Computed values

Q: What does r2SCAN meta-GGA give for Hf on Al's site next to a vacancy of N in wurtzite AlN in P63mc (net spin 1 μB at charge +3 and 0 μB at charge +2) (remark: the pair isn't bound at some charges; one charge would lose its carrier to a band; such energies were too low in their lab check)?
A: The vertical photoluminescence energy for electron capture at charge +3 is 3.90 eV and the vertical photoionization energy for hole emission from charge state +3 is 1.01 eV.

Q: What does r2SCAN meta-GGA give for a molybdenum substitutional on aluminum (Mo(Al)) in Ni₂Al₃ in P3̄m1 (the lowest of the inequivalent sites)?
A: The partial charge on molybdenum from Bader analysis is 0.37 e, the atomic magnetic moment of molybdenum is 0 μB, the relaxation volume is 3.0 Å³, the shortest molybdenum-nickel distance is 2.41 Å and the shortest molybdenum-aluminum distance is 2.77 Å.

Q: What does LAK on r2SCAN geometries give for an In atom (neighbours O at 2.06, 2.18 and 2.18 Å; nearest metal Ga at 2.97 Å; 3.76 Å from the defect) with the most spin in its sphere at an O vacancy holding one H (charge 0; as H on metal; the missing O was bonded to 1 In, 1 Ga and 1 Zn; nearest metals In at 2.1 Å, Zn at 2.1 Å, Ga at 3.0 Å, Ga at 3.5 Å and Zn at 3.7 Å) in low-density amorphous InGaZnO₄ (4.75 g/cm³) (remark: not checked against measurements; a learned potential made the glass; the isotropic part lacks core polarization; this form is never the stable one in HSE06)?
A: The isotropic hyperfine parameter a for In-115 is 7171 MHz, the principal ¹¹⁵In hyperfine coupling constant of least magnitude is 7064 MHz, the middle eigenvalue of the In-115 hyperfine matrix (ordered by magnitude) is 7072 MHz and the ¹¹⁵In hyperfine interaction along the principal axis of strongest coupling is 7378 MHz.

Task: estimate the DFT (PBEsol) result for t-Hf₀.₅Zr₀.₅O₂:Tb (P42/nmc) with 6.25% Tb on the cation sublattice and 1.56% charge-compensating V_O on the O sublattice (stress-free, one quasi-random Hf15Zr15Tb2O63 cell) (remark: not checked against measurements).
Answer: min(a_pc, b_pc, c_pc) 5.075 Å, intermediate axis length of the pseudocubic unit cell 5.087 Å and largest of the three pseudocubic cell lengths 5.154 Å

Task: estimate the r2SCAN ΔSCF on r2SCAN+rVV10 geometries result for an O atom (in Cl3OW; bonded to W) of reacted WOCl4 (split into Cl3OW (on Ir and O) and Cl (on Ir)) on Ir(111) slab with a p(2×2) array of O adatoms in threefold fcc positions (¼ monolayer) (coverage 0.98 per nm²) (remark: its lab check passed, but had no case like this; other products may be lower).
Answer: O 1s core-level binding energy relative to E_F (calibrated against one experimental peak) 530.33 eV

Q: What does RPBE on r2SCAN geometries give for a bismuth substitutional on zirconium (Bi(Zr)) in zirconium disilicide (ZrSi₂) in Cmcm (remark: not checked against measurements)?
A: The defect formation energy of dissolved Bi, chemical potentials fixed by bulk Bi and bulk Zr is 5.45 eV.

Q: What does PBEsol + non-self-consistent spin-orbit coupling on rescaled r2SCAN geometries give for a free-standing 0.8 nm diameter [100] nanowire of W2N in I41/amd (18 atoms per repeat, as W12N6, 300 K, current along the wire) (remark: not checked against measurements; partly reconstructed from the ideal cut)?
A: The conductance in the ballistic limit is 4.20 G₀, the ballistic conductance per unit area is 0.649 ×10¹⁵ S/m², the ballistic G/A as a fraction of the bulk value is 0.729 and the (σ/τ)/(σ/τ)_bulk at equal constant τ is 0.538.

Task: estimate the r2SCAN with a full core hole result for an O atom (neighbours Ga at 1.88 Å (which has 4 O), Ga at 1.93 Å (4 O), In at 2.13 Å (6 O); 1.45 Å from the defect) at an O vacancy (charge +2; the missing O was bonded to 1 In and 2 Ga; nearest metals Ga at 1.7 Å, In at 2.3 Å, Ga at 2.9 Å, Ga at 3.0 Å and In at 3.5 Å) in amorphous oxide with a metal composition of In:Ga:Zn = 3:2:1 (1 eV broadening, energy scale calibrated to ZnO's measured peak) (remark: such values missed their lab check; a learned potential made the glass).
Answer: photon energy at which the O K-edge absorption cross section first reaches 0.25 Mb 532.28 eV, normalized first moment of the O K-edge XAS spectrum over 528–548 eV 538.24 eV, energy position of peak 1 of 2 in the O K-edge X-ray absorption near-edge structure 534.4 eV and O K-edge XAS peak position (peak 2 of 2) 537.9 eV

Task: estimate the HSE06 on r2SCAN geometries result for an O atom (bonded to 4 Zn at 1.91 to 2.14 Å) in a-In-Zn-O (cation ratio In:Zn = 1:5) (defect-free, quenched sample 5) (remark: such values missed their lab check; a learned potential made the glass).
Answer: ¹⁷O C_Q 2.98 MHz

Q: What does r2SCAN meta-GGA give for an O atom (bonded to 2 Ga and 1 Zn; 3.04 Å from the defect) (the higher in shift of 2 such) at an O vacancy with one H 2.9 Å away (charge -1; as H on metal; the missing O was bonded to 3 Ga; the metals nearest to the vacant site are Ga at 1.5 Å, Ga at 1.6 Å, Ga at 2.1 Å, Ga at 3.1 Å and Ga at 3.5 Å) in amorphous Ga-Zn oxide (Ga:Zn = 5:1) (remark: not checked against measurements; a learned potential made the glass; metals trap two of the electrons; without the cell's charged background, about 0.2 eV higher per unit of positive charge; with the core hole its sign may differ)?
A: The initial-state O 1s binding energy relative to the average for oxygen in the defect-free film is -0.03 eV and the O 1s binding energy shift in the initial-state approximation, relative to the same atom without the defect is 0.00 eV.

Task: estimate the harmonic transition-state theory on r2SCAN+rVV10//rev-vdW-DF2 result for the reaction CH2CHCO* + O* → CHCHCO* + OH* on Ni(111) (remark: the same calculation in rev-vdW-DF2 missed its lab check on barriers).
Answer: log10 of the forward rate constant in s⁻¹ at 200 °C, per site at unit coverages 1.6, log10 of the forward rate constant in s⁻¹ at 300 °C, per site at unit coverages 3.7, log10 of the forward rate constant in s⁻¹ at 400 °C, per site at unit coverages 5.1 and log10 of the reverse reaction rate per site in s⁻¹ at unit coverages and 300 °C 1.8

Task: estimate the r2SCAN+rVV10 result for rock salt Al0.67Sc0.33N with P on 2.08% of the anion sites (stress-free, one quasi-random Al32Sc16PN47 cell).
Answer: average effective coordination number of P 5.7 and mean bond distance of P to its bonded neighbours 2.313 Å

Q: What does RPBE on r2SCAN geometries give for a substitutional antimony atom (Sb(Zr)) in zirconium (Zr) in P6₃/mmc (remark: not checked against measurements)?
A: The heat of solution of Sb from bulk antimony is -1.29 eV.

Q: What does DFT (PBEsol) give for the band of the torsion of CH3 bonded to three Ru (mixed with the rock of CH3 bonded to three Ru; one mode per cell) at the reacting site after the step SiMe3* → SiMe2* + Me* (earlier: SiMe3(NMe2) dissociates at its bond to NMe2) on bare Ru(0001) surface (1.0 nm² cell) (remark: not checked against measurements; the product may have lower forms)?
A: The IR intensity per cell with the field normal to the surface is 0.0 km/mol.

Q: What does ωB97M-V without VV10//ωB97X-D3(BJ) give for gaseous Ti(NMe2)3(OSiH3) (name: tris(dimethylamido)(siloxo)titanium)?
A: The dipole moment is 1.94 D.

Task: estimate the binary-encounter-Bethe (BEB) theory on G0W0 levels//ωB97X-D3(BJ) result for gaseous WCl4Br (name: bromotetrachlorotungsten) (remark: not checked against measurements).
Answer: total electron-impact ionization cross section Q_ion(70 eV) 22.8 Å², total electron-impact ionization cross section Q_ion(100 eV) 21.7 Å², total electron-impact ionization cross section Q_ion(200 eV) 16.6 Å², total electron-impact ionization cross section Q_ion(500 eV) 9.49 Å² and total electron-impact ionization cross section Q_ion(1000 eV) 5.68 Å²

Task: estimate the HSE06 hybrid DFT result for the yttrium-zirconium pair (Y(Al)–Zr(Al)) in α-aluminum oxide in R3̄c (charge 0, spin 1/2, about C3 symmetry, nucleus: O with 3 Al at 1.83 to 1.98 Å and 1 Zr at 2.05 Å, 2.05 Å from the atom with the most spin, mean of 3 alike).
Answer: ¹⁷O HFC principal value A_ii (lowest in magnitude) 2.18 MHz, oxygen-17 hyperfine interaction tensor eigenvalue with the middle absolute value 2.51 MHz, principal component of A(¹⁷O) with the largest absolute value -5.88 MHz and core contribution to the ¹⁷O Fermi contact term 1.22 MHz

Task: estimate the ωB97M(2) with measured sublimation enthalpies and rev-vdW-DF2's formation energy of the solid result for the reaction Co(CH2CHCH2)(CO)3(g) + 2 SiH3N(CH3)2(g) → CoSi2(s) + 5/2 C2H2(g) + 2 HCN(g) + 3 CO(g) + 8 H2(g) (remark: the same calculation in ωB97M-V missed its lab check).
Answer: Δ_rH(298 K) 11.43 eV

Q: What does B3LYP-D4/C-PCM give for the second intermediate in the aqueous oxidation of the Si-H bond of Si(SiH3)2(OH)-H (a cluster model of silicon) by peracetic acid with HF (3 further explicit waters, etchant at 1 mol/L, its parts already together, multistep oxidation; at this point: adduct)?
A: The distance between the central Si and the leaving H is 1.478 Å.

Task: estimate the HSE06 ΔSCF on r2SCAN+rVV10 geometries result for a Si atom (bonded to 2 H and 2 Cl, and to 2 O of the surface) of intact adsorbed SiH2Cl2 on ZrO₂(1̄11) (monoclinic, hydroxylated, bridging OH at 4.5 nm⁻²) (coverage 0.75 per nm²) (remark: its lab check passed, but had no case like this; at best metastable, as a reacted form is lower; a bond of the surface opens).
Answer: BE(Si 2p3/2) relative to E_vac of the surface prior to adsorption (single-line experimental calibration) 106.37 eV

Task: estimate the rev-vdW-DF2//r2SCAN+rVV10 result for the reaction AsH2C(CH3)3(g) → AsHC(CH3)3* + H* (dissociative adsorption) at two top atoms that face each other across a trough (bare Si and bare Si) on otherwise H-covered Si(110) (1.25 nm² cell) (remark: r2SCAN+rVV10 missed its lab check on barriers).
Answer: E_a (relative to the path's starting point) 0.21 eV, E_TS − E(separated reactants) -0.80 eV and activation energy of the reverse reaction 1.83 eV

Task: estimate the DD-PBE0 + transition-state theory with r2SCAN prefactors result for oxygen vacancy (V_O) in amorphous indium silicon oxide with In:Si = 5:1 (mean over sites) (remark: a learned potential made the glass; not checked against measurements).
Answer: base-10 logarithm of the transition-state-theory rate (per second) for the lowest-barrier vacancy hop, q = +2, 100 °C 3.4, base-10 logarithm of the transition-state-theory rate (per second) for the lowest-barrier vacancy hop, q = +2, 250 °C 6.2 and base-10 logarithm of the transition-state-theory rate (per second) for the lowest-barrier vacancy hop, q = +2, 400 °C 7.8

Q: What does HSE06 (partly with r2SCAN force constants) + T-matrix and Boltzmann transport give for a lanthanum substitutional on indium (La(In)) in ZB indium(III) arsenide (neutral) (remark: the same calculation in r2SCAN missed its lab check; from a small supercell, whose images affect the defect strongly)?
A: The lattice thermal conductivity at 300 K for a defect concentration of 1 × 10¹⁷ cm⁻³ is 27.0 W m-1 K-1, the κ_ph (T = 300 K, n_def = 1 × 10¹⁸ cm⁻³) is 25.4 W m-1 K-1, the κ_L at 300 K with 1 × 10¹⁹ defects/cm³ is 19.5 W m-1 K-1, the κ_latt(300 K) at a defect concentration of 1×10²⁰ cm⁻³ is 11.3 W m-1 K-1 and the κ_lat(300 K) at a defect concentration of 1×10²¹ cm⁻³ is 5.40 W m-1 K-1.

Q: What does rev-vdW-DF2 give for the band of the antisymmetric Hf-O stretch of O bonded to two Hf and Ru (mixed with the antisymmetric Hf-O stretch of O bonded to three Hf and Ru; Ru-C stretch of CH bonded to two C and Ru; one mode per cell) at the reacting site after the step O-H* + RuCp2 → O-Ru(C5H5)* + CpH on hydroxylated monoclinic HfO₂(1̄11) with terminal and bridging OH densities of 2.3 and 2.3 nm⁻² respectively (1.3 nm² cell) (remark: the product may have lower forms)?
A: The average interatomic distance in the bonds that stretch is 2.070 Å.